At the binary-encounter-Bethe (BEB) theory on Hartree-Fock orbitals with an ωB97M-V threshold level, gaseous Mn(CO)4 (name: tetracarbonylmanganese) (remark: not checked against measurements; its ionization threshold is unsure; a ground state's spin is unsure) shows a total electron impact ionisation cross-section at 8 eV of 0.163 Å².
According to binary-encounter-Bethe (BEB) theory on G0W0 levels//ωB97X-D3(BJ), gaseous BCl2(NH3) (name: amminedichloroboron) (remark: not checked against measurements) has a total electron impact ionisation cross-section at 8 eV of 0.188 Å², a total electron impact ionisation cross-section at 10 eV of 0.534 Å², a total electron impact ionisation cross-section at 12 eV of 1.10 Å², a total electron impact ionisation cross-section at 15 eV of 2.89 Å², a total electron impact ionisation cross-section at 20 eV of 5.70 Å² and a total electron impact ionisation cross-section at 30 eV of 9.58 Å².
At the binary-encounter-Bethe (BEB) theory on G0W0 levels//ωB97X-D3(BJ) level, gaseous MoO(Me-amd)2 (name: bis(N,N'-dimethylacetamidinato)oxomolybdenum) (remark: not checked against measurements) shows a total electron impact ionisation cross-section at 8 eV of 0.774 Å², a total electron impact ionisation cross-section at 10 eV of 2.02 Å², a total electron impact ionisation cross-section at 12 eV of 3.84 Å², a total electron impact ionisation cross-section at 15 eV of 7.74 Å², a total electron impact ionisation cross-section at 20 eV of 16.1 Å² and a total electron impact ionisation cross-section at 30 eV of 28.1 Å².
According to binary-encounter-Bethe (BEB) theory on G0W0 levels//ωB97X-D3(BJ), gaseous Sr(allyl) (name: (allyl)strontium) (remark: not checked against measurements) has a total electron impact ionisation cross-section at 8 eV of 2.39 Å², a total electron impact ionisation cross-section at 10 eV of 4.03 Å², a total electron impact ionisation cross-section at 12 eV of 5.32 Å², a total electron impact ionisation cross-section at 15 eV of 7.20 Å², a total electron impact ionisation cross-section at 20 eV of 9.81 Å² and a total electron impact ionisation cross-section at 30 eV of 12.7 Å².
At the binary-encounter-Bethe (BEB) theory on Hartree-Fock orbitals with an ωB97M-V threshold level, gaseous Rh(allyl)(CO)2 (name: (allyl)dicarbonylrhodium) (remark: not checked against measurements) shows a total electron impact ionisation cross-section at 8 eV of 0.00319 Å², a total electron impact ionisation cross-section at 10 eV of 0.353 Å², a total electron impact ionisation cross-section at 12 eV of 1.15 Å², a total electron impact ionisation cross-section at 15 eV of 2.72 Å² and a total electron impact ionisation cross-section at 20 eV of 5.84 Å².
At the binary-encounter-Bethe (BEB) theory on G0W0 levels//ωB97X-D3(BJ) level, gaseous CoCp2 (name: bis(cyclopentadienyl)cobalt) (remark: not checked against measurements; a ground state's spin is unsure) shows a total electron impact ionisation cross-section at 8 eV of 0.278 Å², a total electron impact ionisation cross-section at 10 eV of 1.27 Å², a total electron impact ionisation cross-section at 12 eV of 2.80 Å², a total electron impact ionisation cross-section at 15 eV of 5.88 Å², a total electron impact ionisation cross-section at 20 eV of 11.7 Å² and a total electron impact ionisation cross-section at 30 eV of 20.2 Å².
At the binary-encounter-Bethe (BEB) theory on G0W0 levels//ωB97X-D3(BJ) level, gaseous NbO2 (name: niobium dioxide) (remark: not checked against measurements) shows a total electron impact ionisation cross-section at 8 eV of 0.0159 Å², a total electron impact ionisation cross-section at 10 eV of 0.292 Å², a total electron impact ionisation cross-section at 12 eV of 0.653 Å², a total electron impact ionisation cross-section at 15 eV of 1.82 Å², a total electron impact ionisation cross-section at 20 eV of 3.68 Å² and a total electron impact ionisation cross-section at 30 eV of 5.97 Å².
At the binary-encounter-Bethe (BEB) theory on G0W0 levels//ωB97X-D3(BJ) level, gaseous Te(SiMe3) (name: (trimethylsilyl)tellurium) (remark: not checked against measurements) shows a total electron impact ionisation cross-section at 8 eV of 0.0164 Å², a total electron impact ionisation cross-section at 10 eV of 0.846 Å², a total electron impact ionisation cross-section at 12 eV of 2.30 Å², a total electron impact ionisation cross-section at 15 eV of 4.78 Å², a total electron impact ionisation cross-section at 20 eV of 9.44 Å² and a total electron impact ionisation cross-section at 30 eV of 15.3 Å².
According to binary-encounter-Bethe (BEB) theory on G0W0 levels//ωB97X-D3(BJ), gaseous Fe(allyl)2 (name: bis(allyl)iron) (remark: not checked against measurements) has a total electron impact ionisation cross-section at 8 eV of 0.0879 Å², a total electron impact ionisation cross-section at 10 eV of 0.891 Å², a total electron impact ionisation cross-section at 12 eV of 2.00 Å², a total electron impact ionisation cross-section at 15 eV of 4.34 Å², a total electron impact ionisation cross-section at 20 eV of 8.76 Å² and a total electron impact ionisation cross-section at 30 eV of 15.1 Å².
At the binary-encounter-Bethe (BEB) theory on Hartree-Fock orbitals with an ωB97M-V threshold level, gaseous NiMe2(cod) (name: (1,5-cyclooctadiene)dimethylnickel) (remark: not checked against measurements; its ionization threshold is unsure) shows a total electron impact ionisation cross-section at 8 eV of 0.0981 Å², a total electron impact ionisation cross-section at 10 eV of 0.669 Å², a total electron impact ionisation cross-section at 12 eV of 1.55 Å², a total electron impact ionisation cross-section at 15 eV of 3.88 Å², a total electron impact ionisation cross-section at 20 eV of 8.86 Å² and a total electron impact ionisation cross-section at 30 eV of 17.0 Å².
According to binary-encounter-Bethe (BEB) theory on Hartree-Fock orbitals with an ωB97M-V threshold, gaseous ZrCp2 (name: bis(cyclopentadienyl)zirconium) (remark: not checked against measurements) has a total electron impact ionisation cross-section at 8 eV of 1.36 Å².
At the binary-encounter-Bethe (BEB) theory on G0W0 levels//ωB97X-D3(BJ) level, gaseous Hf(NMe2)3(OiPr) (name: tris(dimethylamido)(isopropoxo)hafnium) (remark: not checked against measurements) shows a total electron impact ionisation cross-section at 8 eV of 0.00432 Å², a total electron impact ionisation cross-section at 10 eV of 1.09 Å², a total electron impact ionisation cross-section at 12 eV of 2.82 Å², a total electron impact ionisation cross-section at 15 eV of 6.83 Å², a total electron impact ionisation cross-section at 20 eV of 16.2 Å² and a total electron impact ionisation cross-section at 30 eV of 29.4 Å².
At the binary-encounter-Bethe (BEB) theory on G0W0 levels//ωB97X-D3(BJ) level, gaseous TaFCl3 (name: trichlorofluorotantalum) (remark: not checked against measurements) shows a total electron impact ionisation cross-section at 8 eV of 0.0153 Å², a total electron impact ionisation cross-section at 10 eV of 0.213 Å², a total electron impact ionisation cross-section at 12 eV of 0.397 Å², a total electron impact ionisation cross-section at 15 eV of 1.97 Å², a total electron impact ionisation cross-section at 20 eV of 5.70 Å² and a total electron impact ionisation cross-section at 30 eV of 10.7 Å².
According to binary-encounter-Bethe (BEB) theory on G0W0 levels//ωB97X-D3(BJ), gaseous Zr(NH2)(NMe2)2 (name: amidobis(dimethylamido)zirconium) (remark: not checked against measurements) has a total electron impact ionisation cross-section at 8 eV of 0.812 Å², a total electron impact ionisation cross-section at 10 eV of 2.04 Å², a total electron impact ionisation cross-section at 12 eV of 3.60 Å², a total electron impact ionisation cross-section at 15 eV of 6.39 Å², a total electron impact ionisation cross-section at 20 eV of 12.0 Å² and a total electron impact ionisation cross-section at 30 eV of 19.7 Å².
According to binary-encounter-Bethe (BEB) theory on G0W0 levels//ωB97X-D3(BJ), gaseous Ta(OH)3 (name: trihydroxotantalum) (remark: not checked against measurements) has a total electron impact ionisation cross-section at 8 eV of 0.991 Å², a total electron impact ionisation cross-section at 10 eV of 1.86 Å², a total electron impact ionisation cross-section at 12 eV of 2.54 Å², a total electron impact ionisation cross-section at 15 eV of 3.99 Å², a total electron impact ionisation cross-section at 20 eV of 6.34 Å² and a total electron impact ionisation cross-section at 30 eV of 9.43 Å².
According to binary-encounter-Bethe (BEB) theory on G0W0 levels//ωB97X-D3(BJ), gaseous TiCl(NMe2) (name: chloro(dimethylamido)titanium) (remark: not checked against measurements) has a total electron impact ionisation cross-section at 8 eV of 0.116 Å², a total electron impact ionisation cross-section at 10 eV of 0.588 Å², a total electron impact ionisation cross-section at 12 eV of 1.48 Å², a total electron impact ionisation cross-section at 15 eV of 3.56 Å², a total electron impact ionisation cross-section at 20 eV of 7.16 Å² and a total electron impact ionisation cross-section at 30 eV of 12.1 Å².
At the binary-encounter-Bethe (BEB) theory on Hartree-Fock orbitals with an ωB97M-V threshold level, gaseous FeCp2 (name: bis(cyclopentadienyl)iron) (remark: not checked against measurements; its ionization threshold is unsure) shows a total electron impact ionisation cross-section at 8 eV of 0.276 Å², a total electron impact ionisation cross-section at 10 eV of 1.05 Å², a total electron impact ionisation cross-section at 12 eV of 2.59 Å², a total electron impact ionisation cross-section at 15 eV of 4.84 Å², a total electron impact ionisation cross-section at 20 eV of 9.77 Å² and a total electron impact ionisation cross-section at 30 eV of 17.4 Å².
At the binary-encounter-Bethe (BEB) theory on G0W0 levels//ωB97X-D3(BJ) level, gaseous Ru(CO)2(N2) (name: dicarbonyl(dinitrogen)ruthenium) (remark: not checked against measurements) shows a total electron impact ionisation cross-section at 8 eV of 0.188 Å², a total electron impact ionisation cross-section at 10 eV of 1.06 Å², a total electron impact ionisation cross-section at 12 eV of 2.13 Å², a total electron impact ionisation cross-section at 15 eV of 3.49 Å², a total electron impact ionisation cross-section at 20 eV of 6.42 Å² and a total electron impact ionisation cross-section at 30 eV of 11.0 Å².
According to binary-encounter-Bethe (BEB) theory on G0W0 levels//ωB97X-D3(BJ), gaseous TaCl(NH2) (name: amidochlorotantalum) (remark: not checked against measurements; a ground state's spin is unsure; spin-contaminated) has a total electron impact ionisation cross-section at 8 eV of 0.282 Å², a total electron impact ionisation cross-section at 10 eV of 1.20 Å², a total electron impact ionisation cross-section at 12 eV of 2.11 Å², a total electron impact ionisation cross-section at 15 eV of 4.08 Å², a total electron impact ionisation cross-section at 20 eV of 6.93 Å² and a total electron impact ionisation cross-section at 30 eV of 10.3 Å².
At the binary-encounter-Bethe (BEB) theory on Hartree-Fock orbitals with an ωB97M-V threshold level, gaseous Mo(NtBu)(OH)2 (name: (tert-butylimido)dihydroxomolybdenum) (remark: not checked against measurements; a ground state's spin is unsure) shows a total electron impact ionisation cross-section at 8 eV of 0.269 Å² and a total electron impact ionisation cross-section at 10 eV of 0.769 Å².
At the binary-encounter-Bethe (BEB) theory on G0W0 levels//ωB97X-D3(BJ) level, gaseous Rh(CNMe) (name: (methyl isocyanide)rhodium) (remark: not checked against measurements) shows a total electron impact ionisation cross-section at 8 eV of 0.487 Å², a total electron impact ionisation cross-section at 10 eV of 1.90 Å², a total electron impact ionisation cross-section at 12 eV of 3.23 Å², a total electron impact ionisation cross-section at 15 eV of 5.26 Å², a total electron impact ionisation cross-section at 20 eV of 8.36 Å² and a total electron impact ionisation cross-section at 30 eV of 12.4 Å².
According to binary-encounter-Bethe (BEB) theory on G0W0 levels//ωB97X-D3(BJ), gaseous Cu(acac)(PMe3) (name: (acetylacetonato)(trimethylphosphine)copper) (remark: not checked against measurements) has a total electron impact ionisation cross-section at 8 eV of 0.109 Å², a total electron impact ionisation cross-section at 10 eV of 0.936 Å², a total electron impact ionisation cross-section at 12 eV of 2.10 Å², a total electron impact ionisation cross-section at 15 eV of 5.01 Å², a total electron impact ionisation cross-section at 20 eV of 12.1 Å² and a total electron impact ionisation cross-section at 30 eV of 22.4 Å².
According to binary-encounter-Bethe (BEB) theory on G0W0 levels//ωB97X-D3(BJ), gaseous GeEt3 (name: triethylgermanium) (remark: not checked against measurements) has a total electron impact ionisation cross-section at 8 eV of 0.132 Å², a total electron impact ionisation cross-section at 10 eV of 0.564 Å², a total electron impact ionisation cross-section at 12 eV of 1.48 Å², a total electron impact ionisation cross-section at 15 eV of 3.88 Å², a total electron impact ionisation cross-section at 20 eV of 9.20 Å² and a total electron impact ionisation cross-section at 30 eV of 16.6 Å².
At the binary-encounter-Bethe (BEB) theory on G0W0 levels//ωB97X-D3(BJ) level, gaseous Bi(OMe) (name: methoxobismuth) (remark: not checked against measurements) shows a total electron impact ionisation cross-section at 8 eV of 0.0164 Å², a total electron impact ionisation cross-section at 10 eV of 0.634 Å², a total electron impact ionisation cross-section at 12 eV of 1.53 Å², a total electron impact ionisation cross-section at 15 eV of 2.81 Å², a total electron impact ionisation cross-section at 20 eV of 5.00 Å² and a total electron impact ionisation cross-section at 30 eV of 7.83 Å².